RPBE//rev-vdW-DF2 run on breakdown of NH2NH already adsorbed on platinum (111) into NH2* and NH* finished: Ea from the adsorbed reactant = 0.89 eV
G0W0@ωB97X-D3(BJ)//ωB97X-D3(BJ) run on gaseous WO2(NMe2)2, name: bis(dimethylamido)dioxotungsten (remark: not checked against measurements) finished: binding energy of occupied level 19, counted from the highest, with levels of like energy grouped = 27.5 eV, binding energy of occupied level 20, counted from the highest, with levels of like energy grouped = 27.8 eV, binding energy of occupied level 21, counted from the highest, with levels of like energy grouped = 28.0 eV
transition-state theory with Eckart tunneling on PW6B95-D3(BJ)//ωB97X-D3(BJ) run on gas-phase oxygen transfer Ir(C2H4)(acac) + N2O → IrO(C2H4)(acac) + N2, acac: acetylacetonate (remark: the same calculation in ωB97M-V missed its lab check on rates; spin-contaminated; needs a change of spin, so may be far slower; strong spin-orbit coupling is left out; a far lower saddle may exist) finished: decadic logarithm of the infinite-pressure rate coefficient in cm³ s⁻¹ molecule⁻¹ for the singlet route at 100 °C = -13.0, decadic logarithm of the infinite-pressure rate coefficient in cm³ s⁻¹ molecule⁻¹ for the singlet route at 200 °C = -13.1, decadic logarithm of the infinite-pressure rate coefficient in cm³ s⁻¹ molecule⁻¹ for the singlet route at 300 °C = -13.2, decadic logarithm of the infinite-pressure rate coefficient in cm³ s⁻¹ molecule⁻¹ for the singlet route at 400 °C = -13.2
G0W0@ωB97X-D3(BJ)//ωB97X-D3(BJ) run on gaseous MnMe(CO)4, name: tetracarbonyl(methyl)manganese (remark: not checked against measurements) finished: binding energy of occupied level 1, counted from the highest, with levels of like energy grouped = 8.5 eV, binding energy of occupied level 2, counted from the highest, with levels of like energy grouped = 8.5 eV, binding energy of occupied level 3, counted from the highest, with levels of like energy grouped = 8.9 eV, binding energy of occupied level 4, counted from the highest, with levels of like energy grouped = 9.4 eV, binding energy of occupied level 5, counted from the highest, with levels of like energy grouped = 13.1 eV, binding energy of occupied level 6, counted from the highest, with levels of like energy grouped = 13.6 eV
ωB97M-V//r²SCAN+rVV10 run on hydroxylated α-Al2O3(0001), with 15.3 bridging OH per nm², reaction (O)2AlMe* + H2O → (O)2Al(OH)* + CH4 (co-reactant's ligand exchange; following O-H* + AlMe3 → O-AlMe2* + CH4 and then O-H* + O-AlMe2* → (O)2AlMe* + CH4; the grafted Al is bonded to two O and one OH of the surface), 1.37 nm² cell (remark: not checked against measurements) finished: energy of adsorption before reaction, with negative values for bound states = -0.64 eV, E_rxn (separated products vs. separated reactants) = -1.50 eV, reaction energy from separated reactants to adsorbed products, before desorption = -1.70 eV, E_des (product) = 0.19 eV
transition-state theory on HSE06-D3(BJ)//r²SCAN+rVV10 with a ωB97M-V cluster correction run on (101)-oriented alpha-cristobalite SiO2 with a silanol number of 4.9 OH/nm2 (all single silanols), reaction O-SiH2I* + OH → O-SiHI* + H2O (hydrogen abstraction by a radical; following O-H* + SiH2I2 → O-SiH2I* + HI; the grafted Si is bonded to one O of the surface), 1.63 nm² cell (remark: not checked against measurements; a lower path may exist; depends by tenths of an eV on whether the radical is hydrogen-bonded; depends on whether the radical takes a hydrogen bond; the saddle may be that of another motion) finished: log_10 k(400 °C) for barrier crossing by the adsorbed reactant (k in s⁻¹) = 12.0
r²SCAN run on amorphous In-Ga-Zn-O (In:Ga:Zn = 1:3:2), O atom (bonded to 2 In, 1 Ga and 1 Zn; 3.36 Å from the defect) at interstitial H (charge -1; as H on metal; nearest metals Zn at 1.6 Å, Ga at 1.9 Å, Ga at 2.7 Å, Zn at 2.7 Å and Zn at 3.6 Å) (remark: such values missed their lab check; a learned potential made the glass; usually not the lowest form at this charge) finished: electric quadrupole coupling constant C_Q of the O-17 nucleus = 3.35 MHz, quadrupolar asymmetry parameter ηQ = 0.76
ωB97X-D3(BJ) run on protolysis reaction GaF3(g) + (CH3)2NNH2(g) → Ga(CH3N(CH3)NH)F2(g) + HF(g) finished: length of the reacting Ga–F bond in the first reactant = 1.73 angstrom, Mayer bond order of the reacting Ga-F bond in the first reactant = 1.06, Hirshfeld charge q_Ga in reactant 1 = 0.83 e, length of the reacting H–N bond in the second reactant = 1.01 angstrom, MBO of the reacting H–N bond in reactant 2 = 0.99
rev-vdW-DF2 run on scission of Al(CH3)2F* into Al(CH3)F* and CH3* on Al-terminated ZrAl3 (110) in the D0₂₃ (ZrAl3-type) structure (remark: this method missed its lab check) finished: Ea from the adsorbed reactant = 0.00 eV, ETS relative to the gas-phase reactant = -1.52 eV
r²SCAN+rVV10 run on tetragonal-phase (P4mm) KNbO3(001) with LaO-terminated LaNiO3(001) top and bottom contacts shorted together, 17 cation planes thick, ending in NbO2, cubic perovskite LaNiO3 strained to fit the film, started as one domain, polarity named as it started (remark: not checked against measurements) finished: average out-of-plane polar cation–anion displacement in the bulk = 0.14 angstrom
r²SCAN+rVV10 on rescaled rev-vdW-DF2 geometries run on substitutional Zn replacing one Si atom at a depth of 5.4 Å beneath the Si-terminated C49-TiSi2(021) surface, axes a < c < b (remark: the same calculation in rev-vdW-DF2 missed its lab check on pure metals; the real surface would probably be partly covered by its own adatoms) finished: E_f(Zn_Si) with respect to solid Zn and Si = 0.52 eV
r²SCAN run on Y at the (10-12)[1-210] symmetric tilt grain boundary in hcp Ru, most stable site, one solute atom per 0.69 nm² finished: shortest Y–Ru interatomic distance involving the solute = 2.69 angstrom, Bader charge of the yttrium solute = 1.54 e, Voronoi volume of the Y solute = 16.5 Å3
CCSD(T)//ωB97X-D3(BJ) run on oxidative addition Rh(CH2CHCH2)(CO)(g) + CH3OH(g) → RhH(CH2CHCH2)(CH3O)(CO)(g) (remark: the same calculation in ωB97M-V missed its lab check on activation energies; its basis overbinds saddles with such heavy atoms, so the barrier is probably too low) finished: enthalpy barrier at 298 K with respect to the free reactants on the singlet potential energy surface = 33.1 kJ/mol
RPBE//r²SCAN+rVV10 run on bare InP(110), etch step *PH + HCl(g) → Cl (on 1 In) + *PH-H (HCl splitting its H-Cl bond; once the site has reacted with 1 HCl), 1.47 nm² cell (remark: not checked against measurements; a barrierless path may exist) finished: forward barrier from the adsorbed state = 0.77 eV, saddle-point energy relative to the separated-reactant asymptote = 0.45 eV, reverse barrier = 0.56 eV
optB88-vdW//rev-vdW-DF2 run on reaction Al(dmap)Cl* → AlCl* + dmap* on Al-terminated NiAl(100), dmap: 1-dimethylamino-2-propoxide (remark: the same calculation in rev-vdW-DF2 missed its lab check; DFT didn't follow the whole path) finished: Ea from the adsorbed reactant = 0.69 eV
RPBE on r²SCAN geometries run on germanium interstitial in amorphous Zr41Si11N48, relaxed from the largest voids, mean over sites (remark: the same calculation in r2SCAN missed its lab check; a learned potential made the glass; single hops understate the barrier to diffusion) finished: Em of the easiest single hop = 1.04 eV
PBEsol ΔSCF on HSE06 geometries run on SiO2/GaN stack with interfaces on the polar GaN faces, N atom (bonded to 1 Si at 1.77 Å and 3 Ga at 1.98 to 2.04 Å; bonded to the added Si; 1.4 Å into the GaN from the interface at the Ga face (0001) of GaN) at a Ga dangling bond (backed by three N) with Si in place of the Ga (charge +1; spin moment 1 μB; 0.8 Å into the GaN from the interface at the Ga face (0001) of GaN) in a stack (remark: atoms' shifts narrowly missed their lab check; one small model of the interface) finished: ΔE_init(N 1s) relative to the mean binding energy inside defect-free GaN = 0.51 eV, screening part of ΔBE(N 1s) vs. avg. BE inside defect-free GaN = 0.07 eV
HSE run on Ge on Si's site near the interface of SiO2 on Si0.75Ge0.25(001) strained to Si, 3.0 Å into the amorphous SiO2 from interface 1, at a site bonded to 4 O (remark: one site in one model; shallow levels aren't counted) finished: equilibrium defect charge state across the full band gap of Si0.75Ge0.25 = 0.00 e
r²SCAN molecular dynamics run on clean In0.5Ga0.5As(110), recoil ejection of In from the surface, kick along the outward normal to the In atom, which has 3 In-As bonds to the surface and lies 0.71 Å below the highest atom, 1.46 nm² cell at 0 K, one trajectory after a recoil of 6.059 eV finished: m(In) within the atomic spheres at t = 147.81 fs = 0.01 μ_B, m(In) within the atomic spheres at t = 179.23 fs = 0.00 μ_B, m(In) within the atomic spheres at t = 208.63 fs = 0.02 μ_B, m(In) within the atomic spheres at t = 244.63 fs = 0.11 μ_B
harmonic transition-state theory on RPBE//rev-vdW-DF2 run on Si2H6* → SiH3SiH2* + H* on the Si-terminated Mo3Si(110) surface with 3.7 PF3/nm² preadsorbed, 1.35 nm² cell (remark: the layer rearranges into a higher form than its reference, and a lower one may exist) finished: log10 of the reverse rate constant in s⁻¹ at 300 °C, per site at unit coverages = 11.0, log10 of the probability of reaction per impinging gas molecule at 300 °C, provided the layer does not block it = -7.7
r²SCAN run on germanium interstitial in amorphous Ti38B25N37, relaxed from the largest voids, mean over sites (remark: a learned potential made the glass) finished: QTAIM charge of Ge at the saddle point of the hop with the smallest migration barrier = 0.10 e, atomic volume of Ge from Bader analysis, saddle point of the easiest hop = 16.7 Å3, atomic magnetic moment of Ge at the saddle of the minimum-barrier hop = 0 μ_B, nearest-neighbour distance of Ge at the saddle point of the lowest-barrier hop = 2.00 angstrom
r²SCAN on r²SCAN+rVV10 geometries run on β-Si3N4 (10-10) surface without adsorbates, W atom (in F4W; bonded to 4 F, and to 2 N of the surface) of reacted WF6 (split into F4W (on N) and 2 × F (on Si)), coverage 0.76 per nm² (remark: other products may be lower) finished: ground-state Bader charge of W = 3.10 e
binary-encounter-Bethe (BEB) theory on G0W0 levels//ωB97X-D3(BJ) run on gaseous PdBr2, name: palladium dibromide (remark: not checked against measurements) finished: total electron-impact ionization cross section Q_ion(70 eV) = 14.6 Å², total electron-impact ionization cross section Q_ion(100 eV) = 14.0 Å², total electron-impact ionization cross section Q_ion(200 eV) = 11.1 Å², total electron-impact ionization cross section Q_ion(500 eV) = 6.49 Å², total electron-impact ionization cross section Q_ion(1000 eV) = 3.93 Å²
HSE06 (partly with r²SCAN force constants) + T-matrix and Boltzmann transport run on wurtzite BeO (P63mc), Ga on Be's site, charge -1, no free-carrier scattering, 1e20 defects/cm³, 300 K, relaxation-time approximation (remark: the same calculation in r2SCAN missed its lab check on dopants that give free carriers; the defect's scattering is probably a little low) finished: frequency below which phonons contribute 50% of κL = 9.9 THz, phonon mean free path (MFP) at which cumulative κ reaches 50% of the total = 27 nm
PBEsol on HSE06 geometries run on a-Hf0.5Zr0.5O2/a-SiO2 stack, O vacancy (charge +2; 2.7 Å into the amorphous Hf0.5Zr0.5O2 from the interface; nearest its centre are O at 1.5 Å, O at 1.7 Å and Zr at 1.8 Å) in a stack (remark: atoms' shifts narrowly missed their lab check; one small model of the interface; includes a wider rearrangement of the stack; atoms move off their sites) finished: change in initial-state O 1s binding energy caused by the defect at one atom 1.5 Å from its centre = 0.49 eV, change in initial-state O 1s binding energy caused by the defect at one atom 1.7 Å from its centre = 0.51 eV, change in initial-state Zr 3d binding energy caused by the defect at one atom 1.8 Å from its centre = 0.23 eV, change in initial-state Hf 4f binding energy caused by the defect at one atom 2.3 Å from its centre = 0.11 eV, defect-induced chemical shift of the oxygen 1s binding energy (initial state, one atom, lower-valued of 2 environments at 2.4 Å from the defect centre) = 0.50 eV, initial-state ΔBE(O 1s) due to the defect (single atom, higher ΔBE of 2 site types 2.4 Å from defect center) = 0.95 eV
DD-PBE0 on HSE06 geometries run on monoclinic ZrO2 (P21/c), C on O's site next to Ge on Zr's site, charge -1, spin 1/2, on the O site with 4 Zr at a mean 2.21 Å, about C1 symmetry, nucleus: Zr with 6 O at 2.05 to 2.30 Å and 1 C at 2.37 Å, 2.37 Å from the atom with the most spin (remark: this charge is never the stable one; the isotropic part lacks core polarization) finished: b(⁹¹Zr) (axial hf coupling, A∥ = a + 2b) = -12.5 MHz
binary-encounter-Bethe (BEB) theory on Hartree-Fock orbitals with an ωB97M-V threshold run on gaseous MnCp(CO)2(NH3), name: amminedicarbonyl(cyclopentadienyl)manganese (remark: not checked against measurements) finished: total electron-impact ionization cross section Q_ion(50 eV) = 20.4 Å², total electron-impact ionization cross section Q_ion(70 eV) = 22.4 Å², total electron-impact ionization cross section Q_ion(100 eV) = 22.5 Å², total electron-impact ionization cross section Q_ion(200 eV) = 18.9 Å², total electron-impact ionization cross section Q_ion(500 eV) = 11.7 Å², total electron-impact ionization cross section Q_ion(1000 eV) = 7.23 Å²
r²SCAN run on osmium monosilicide (Pm-3m, No. 221), free-standing (110) nanofilm (thickness 0.62 nm), 3 atomic layers finished: electronic density of states at the Fermi energy, N(EF) = 0.492 states/(eV atom)
HSE06 (partly with r²SCAN force constants) + T-matrix and Boltzmann transport run on zinc-blende boron monophosphide, interstitial titanium (Ti_i), charge +1, 3 unpaired electrons, no free-carrier scattering, 1e20 defects/cm³, 300 K, relaxation-time approximation (remark: the same calculation in r2SCAN missed its lab check on dopants that give free carriers; leaves out scattering by the defect's spin or reorientation) finished: frequency below which phonons contribute 50% of κL = 3.3 THz, phonon mean free path (MFP) at which cumulative κ reaches 50% of the total = 950 nm
r²SCAN ΔSCF on r²SCAN+rVV10 geometries run on hydroxylated (-111) facet of m-HfO2 bearing 2.3 terminal and 2.3 bridging OH groups plus 2.3 adsorbed H2O per nm², C atom (bonded to 3 H and Si; one of 3 alike) of intact adsorbed SiMe3Cl, coverage 0.76 per nm² (remark: not checked against measurements) finished: C 1s core-electron binding energy shift (ΔCEBE) from the C site with 3 H and one Si as bonded neighbours in an isolated SiMe3Cl molecule = -0.42 eV, initial state contribution to the C 1s XPS shift relative to C bonded to 3 H and Si in SiMe3Cl vapour = 0.44 eV, relaxation contribution to the C 1s BE shift relative to C bonded to 3 H and Si in the free SiMe3Cl molecule = -0.86 eV
r²SCAN run on amorphous In-Ga oxide (In:Ga = 1:2), O atom (bonded to 1 In and 2 Ga; to 1 In and 3 Ga without the defect; 2.09 Å from the defect) at an O vacancy (charge +2; the missing O was bonded to 1 In and 2 Ga; nearest metals Ga at 2.1 Å, In at 2.1 Å, Ga at 2.2 Å, Ga at 2.6 Å and Ga at 3.4 Å) (remark: such values missed their lab check; a learned potential made the glass) finished: electric quadrupole coupling constant C_Q of the O-17 nucleus = 5.69 MHz, quadrupolar asymmetry parameter ηQ = 0.38
B2GP-PLYP-D3(BJ)//ωB97X-D3(BJ) run on gaseous MnCp(CO)2(PH3), name: dicarbonyl(cyclopentadienyl)(phosphine)manganese (remark: not checked against measurements; another form is lower in this method; spin-contaminated; an electronic state is unsure) finished: VDE of the anion (dissociated into weakly bound fragments) = 1.77 eV